First-principles data

At the r2SCAN+rVV10 level, Zr3Rh2IrBi3 (space group P3m1) shows an electron density-of-states effective mass of 0.39 m_0, a lightest principal electron mass of 0.44 m_0, an electron effective mass in the heaviest direction of 0.51 m_0, a splitting between the lowest and next conduction bands at the conduction band minimum of 0.74 eV, a hole DOS mass of 1.41 m_0 and a smallest principal effective mass of holes of 0.47 m_0.
According to DFT-r2SCAN, thorium oxysulfide (ThOS) (space group P4/nmm) has an electron density-of-states effective mass of 0.55 m_0, a lightest principal electron mass of 0.42 m_0, an electron effective mass in the heaviest direction of 1.00 m_0, a splitting between the lowest and next conduction bands at the conduction band minimum of 1.36 eV, a hole DOS mass of 1.38 m_0 and a smallest principal effective mass of holes of 0.80 m_0.
At the r2SCAN+rVV10 level, Hg5Re2O10 (space group P2_1/c) shows an electron density-of-states effective mass of 0.45 m_0, a lightest principal electron mass of 0.25 m_0, an electron effective mass in the heaviest direction of 1.01 m_0, a splitting between the lowest and next conduction bands at the conduction band minimum of 1.38 eV, a hole DOS mass of 2.78 m_0 and a smallest principal effective mass of holes of 2.62 m_0.
At the DFT-r2SCAN level, Mn2SeS (space group Pmmn) shows an electron density-of-states effective mass of 2.07 m_0, a lightest principal electron mass of 0.64 m_0, an electron effective mass in the heaviest direction of 2.51 m_0, a splitting between the lowest and next conduction bands at the conduction band minimum of 0.00 eV, a hole DOS mass of 0.54 m_0 and a smallest principal effective mass of holes of 0.27 m_0.